Computed values

We ran PET-MAD (a learned potential) on O adsorbed on monolayer Ti on Os(0001) and found that its O adsorption energy at 1/4 ML coverage is -6.33 eV, its oxygen adsorption energy for the coverage step from 1/4 to 1/2 ML is -6.25 eV, its differential adsorption energy of oxygen on going from 1/2 to 1 monolayer is -5.70 eV and its perpendicular O vibrational frequency at 1/4 ML is 541 cm^-1.
When O/Re/Rh/Re(0001) is calculated with the mean of r²SCAN and BEEF-vdW, the O adsorption energy at 1/4 ML coverage is -3.60 eV, the oxygen adsorption energy for the coverage step from 1/4 to 1/2 ML is -3.36 eV, the differential adsorption energy of oxygen on going from 1/2 to 1 monolayer is -3.07 eV, the work function change at 1/4 ML is -0.11 eV, the perpendicular O vibrational frequency at 1/4 ML is 519 cm^-1 and the energy of interchanging the first and second layers of the O-covered surface is 0.28 eV atom⁻¹.
We ran r²SCAN (our DFT code, free layers: 2, k points: 12, layers: 6, vacuum ang: 18) on oxygen on Ru(0001) at -2.5% strain and found that its O adsorption energy at 1/4 ML coverage is -2.96 eV and its work function change at 1/4 ML is 0.13 eV.
We ran PET-MAD (a learned potential) on adsorbed oxygen on a single-layer Fe skin on Ni(111) (slab strained by +4.8%) and found that its O adsorption energy at 1/4 ML coverage is -4.88 eV, its oxygen adsorption energy for the coverage step from 1/4 to 1/2 ML is -4.32 eV, its differential adsorption energy of oxygen on going from 1/2 to 1 monolayer is -3.41 eV and its perpendicular O vibrational frequency at 1/4 ML is 511 cm^-1.
When oxygen adsorbed on a single atomic layer of rhenium over zinc on palladium (111) subjected to -2% strain is calculated with r²SCAN (our DFT code), the O adsorption energy at 1/4 ML coverage is -3.62 eV, the oxygen adsorption energy for the coverage step from 1/4 to 1/2 ML is -3.59 eV, the differential adsorption energy of oxygen on going from 1/2 to 1 monolayer is -3.34 eV and the perpendicular O vibrational frequency at 1/4 ML is 574 cm^-1.
We ran PET-MAD (a learned potential) on oxygen adsorbed on Cu(111) strained by +7.5% and found that its O adsorption energy at 1/4 ML coverage is -3.05 eV, its oxygen adsorption energy for the coverage step from 1/4 to 1/2 ML is -2.04 eV, its differential adsorption energy of oxygen on going from 1/2 to 1 monolayer is -0.37 eV and its perpendicular O vibrational frequency at 1/4 ML is 372 cm^-1.
We ran PET-MAD (a learned potential) on O on Li–Ag–Li(110) under -4.9% strain and found that its O adsorption energy at 1/4 ML coverage is -5.65 eV, its oxygen adsorption energy for the coverage step from 1/4 to 1/2 ML is -4.75 eV, its differential adsorption energy of oxygen on going from 1/2 to 1 monolayer is -1.96 eV and its perpendicular O vibrational frequency at 1/4 ML is 257 cm^-1.
When adsorbed oxygen on a single-layer Al skin on V(110) (slab strained by -4.5%) is calculated with PET-MAD (a learned potential), the O adsorption energy at 1/4 ML coverage is -4.75 eV, the oxygen adsorption energy for the coverage step from 1/4 to 1/2 ML is -4.67 eV, the differential adsorption energy of oxygen on going from 1/2 to 1 monolayer is -4.94 eV and the perpendicular O vibrational frequency at 1/4 ML is 405 cm^-1.
We ran PET-MAD (a learned potential) on oxygen adsorbed on Nb(110) strained by +2% and found that its O adsorption energy at 1/4 ML coverage is -5.91 eV, its oxygen adsorption energy for the coverage step from 1/4 to 1/2 ML is -5.76 eV, its differential adsorption energy of oxygen on going from 1/2 to 1 monolayer is -5.24 eV and its perpendicular O vibrational frequency at 1/4 ML is 475 cm^-1.
We ran PET-MAD (a learned potential) on oxygen on Pd(111) at -2.7% strain and found that its O adsorption energy at 1/4 ML coverage is -2.07 eV, its oxygen adsorption energy for the coverage step from 1/4 to 1/2 ML is -1.29 eV, its differential adsorption energy of oxygen on going from 1/2 to 1 monolayer is 0.22 eV and its perpendicular O vibrational frequency at 1/4 ML is 487 cm^-1.
When oxygen adsorbed on Ir(111) strained by +3% is calculated with HSE06 (VASP), the O adsorption energy at 1/4 ML coverage is -1.50 eV and the work function change at 1/4 ML is 0.17 eV.
When O on Ir–Rh–Ir(111) under -4.5% strain is calculated with r²SCAN (VASP, free layers: 2, k points: 12, layers: 4, spin orbit: False), the O adsorption energy at 1/4 ML coverage is -1.43 eV, the oxygen adsorption energy for the coverage step from 1/4 to 1/2 ML is -1.07 eV, the work function change at 1/4 ML is 0.28 eV and the perpendicular O vibrational frequency at 1/4 ML is 562 cm^-1.
When adsorbed oxygen on a single-layer Ru skin on Ag(111) (slab strained by -3%) is calculated with PET-MAD (a learned potential), the O adsorption energy at 1/4 ML coverage is -4.54 eV, the oxygen adsorption energy for the coverage step from 1/4 to 1/2 ML is -3.97 eV, the differential adsorption energy of oxygen on going from 1/2 to 1 monolayer is -3.15 eV and the perpendicular O vibrational frequency at 1/4 ML is 434 cm^-1.
We ran BEEF-vdW (VASP, free layers: 2, k points: 12, layers: 4) on oxygen on Ni(111) at +4% strain and found that its O adsorption energy at 1/4 ML coverage is -2.33 eV, its oxygen adsorption energy for the coverage step from 1/4 to 1/2 ML is -1.54 eV and its differential adsorption energy of oxygen on going from 1/2 to 1 monolayer is -0.179 eV.
When oxygen adsorbed on Pt(111) strained by -4% is calculated with r²SCAN (our DFT code, four layers), the O adsorption energy at 1/4 ML coverage is -0.827 eV, the oxygen adsorption energy for the coverage step from 1/4 to 1/2 ML is -0.696 eV, the differential adsorption energy of oxygen on going from 1/2 to 1 monolayer is 1.80 eV, the work function change at 1/4 ML is 0.11 eV and the perpendicular O vibrational frequency at 1/4 ML is 506 cm^-1.
We ran r²SCAN (VASP, free layers: 2, k points: 12, layers: 4, spin orbit: False) on oxygen on a monolayer of Ir on Ir on Os(0001) at -5% strain and found that its O adsorption energy at 1/4 ML coverage is -1.71 eV, its oxygen adsorption energy for the coverage step from 1/4 to 1/2 ML is -1.02 eV, its work function change at 1/4 ML is 0.20 eV and its perpendicular O vibrational frequency at 1/4 ML is 571 cm^-1.
We ran PET-MAD (a learned potential) on O on Pt–Ag–Pt(111) under +2% strain and found that its O adsorption energy at 1/4 ML coverage is -2.33 eV, its oxygen adsorption energy for the coverage step from 1/4 to 1/2 ML is -1.41 eV, its differential adsorption energy of oxygen on going from 1/2 to 1 monolayer is -0.0574 eV and its perpendicular O vibrational frequency at 1/4 ML is 413 cm^-1.
When O on Al–Ag–Al(111) under -0.5% strain is calculated with the mean of r²SCAN and BEEF-vdW, the O adsorption energy at 1/4 ML coverage is -4.41 eV, the oxygen adsorption energy for the coverage step from 1/4 to 1/2 ML is -4.79 eV, the differential adsorption energy of oxygen on going from 1/2 to 1 monolayer is -5.29 eV, the work function change at 1/4 ML is 0.01 eV, the perpendicular O vibrational frequency at 1/4 ML is 396 cm^-1 and the energy of interchanging the first and second layers of the O-covered surface is 2.2 eV atom⁻¹.
We ran PET-MAD (a learned potential) on a -4.9% strained V/V/Ru(0001) slab with adsorbed O atoms and found that its O adsorption energy at 1/4 ML coverage is -6.24 eV, its oxygen adsorption energy for the coverage step from 1/4 to 1/2 ML is -5.52 eV, its differential adsorption energy of oxygen on going from 1/2 to 1 monolayer is -4.45 eV and its perpendicular O vibrational frequency at 1/4 ML is 557 cm^-1.
We ran r²SCAN (VASP) on atomic oxygen on the Sc(0001) surface and found that its O adsorption energy at 1/4 ML coverage is -6.76 eV, its oxygen adsorption energy for the coverage step from 1/4 to 1/2 ML is -6.72 eV, its differential adsorption energy of oxygen on going from 1/2 to 1 monolayer is -6.70 eV and its perpendicular O vibrational frequency at 1/4 ML is 284 cm^-1.
We ran the mean of r²SCAN and BEEF-vdW on adsorbed oxygen on a single-layer Al skin on Rh(111) (slab strained by +0.7%) and found that its O adsorption energy at 1/4 ML coverage is -4.73 eV, its oxygen adsorption energy for the coverage step from 1/4 to 1/2 ML is -4.63 eV, its differential adsorption energy of oxygen on going from 1/2 to 1 monolayer is -4.82 eV, its perpendicular O vibrational frequency at 1/4 ML is 479 cm^-1 and its energy of interchanging the first and second layers of the O-covered surface is 0.97 eV atom⁻¹.
We ran r²SCAN (our DFT code) on O adsorbed on monolayer Rh on Au(111) and found that its O adsorption energy at 1/4 ML coverage is -3.43 eV and its work function change at 1/4 ML is 0.10 eV.
We ran r²SCAN (VASP, four layers) on oxygen on V(110) at +1% strain and found that its O adsorption energy at 1/4 ML coverage is -5.44 eV, its oxygen adsorption energy for the coverage step from 1/4 to 1/2 ML is -4.86 eV, its differential adsorption energy of oxygen on going from 1/2 to 1 monolayer is -3.92 eV and its work function change at 1/4 ML is -0.25 eV.
When O adsorbed on monolayer Pt on Pd(111) is calculated with r²SCAN (VASP), the O adsorption energy at 1/4 ML coverage is -1.22 eV, the oxygen adsorption energy for the coverage step from 1/4 to 1/2 ML is -0.531 eV, the differential adsorption energy of oxygen on going from 1/2 to 1 monolayer is 0.563 eV and the perpendicular O vibrational frequency at 1/4 ML is 486 cm^-1.
When O on Be–Ni–Be(0001) under +10.5% strain is calculated with PET-MAD (a learned potential), the O adsorption energy at 1/4 ML coverage is -5.75 eV, the oxygen adsorption energy for the coverage step from 1/4 to 1/2 ML is -6.17 eV, the differential adsorption energy of oxygen on going from 1/2 to 1 monolayer is -6.12 eV and the perpendicular O vibrational frequency at 1/4 ML is 435 cm^-1.
We ran PET-MAD (a learned potential, free layers: 4, layers: 8) on atomic oxygen on the Hf(0001) surface and found that its O adsorption energy at 1/4 ML coverage is -7.40 eV, its oxygen adsorption energy for the coverage step from 1/4 to 1/2 ML is -7.00 eV, its differential adsorption energy of oxygen on going from 1/2 to 1 monolayer is -6.52 eV and its perpendicular O vibrational frequency at 1/4 ML is 468 cm^-1.
When oxygen on Be(0001) at -4% strain is calculated with PET-MAD (a learned potential), the O adsorption energy at 1/4 ML coverage is -4.25 eV, the oxygen adsorption energy for the coverage step from 1/4 to 1/2 ML is -3.73 eV, the differential adsorption energy of oxygen on going from 1/2 to 1 monolayer is -0.929 eV and the perpendicular O vibrational frequency at 1/4 ML is 540 cm^-1.
We ran the mean of r²SCAN and BEEF-vdW on oxygen adsorbed on Ta(110) strained by -1% and found that its O adsorption energy at 1/4 ML coverage is -4.98 eV, its oxygen adsorption energy for the coverage step from 1/4 to 1/2 ML is -4.80 eV, its differential adsorption energy of oxygen on going from 1/2 to 1 monolayer is -3.97 eV, its perpendicular O vibrational frequency at 1/4 ML is 480 cm^-1 and its energy of interchanging the first and second layers of the O-covered surface is 0.00 eV atom⁻¹.
When O adsorbed on monolayer Ru on Rh(111) is calculated with r²SCAN (VASP, four layers), the O adsorption energy at 1/4 ML coverage is -3.02 eV, the oxygen adsorption energy for the coverage step from 1/4 to 1/2 ML is -2.50 eV, the work function change at 1/4 ML is 0.15 eV and the perpendicular O vibrational frequency at 1/4 ML is 503 cm^-1.
When O on Pb–Tl–Pb(111) under +3% strain is calculated with PET-MAD (a learned potential), the O adsorption energy at 1/4 ML coverage is -2.54 eV, the oxygen adsorption energy for the coverage step from 1/4 to 1/2 ML is -2.67 eV, the differential adsorption energy of oxygen on going from 1/2 to 1 monolayer is -3.01 eV and the perpendicular O vibrational frequency at 1/4 ML is 168 cm^-1.
We ran PET-MAD (a learned potential) on O/Al/Ru/Al(111) and found that its O adsorption energy at 1/4 ML coverage is -5.47 eV, its oxygen adsorption energy for the coverage step from 1/4 to 1/2 ML is -5.60 eV, its differential adsorption energy of oxygen on going from 1/2 to 1 monolayer is -6.16 eV and its perpendicular O vibrational frequency at 1/4 ML is 381 cm^-1.
When oxygen adsorbed on a single atomic layer of iridium over palladium on copper (111) subjected to +4.2% strain is calculated with RPA (GPAW), the O adsorption energy at 1/4 ML coverage is -1.74 eV and the oxygen adsorption energy for the coverage step from 1/4 to 1/2 ML is -1.22 eV.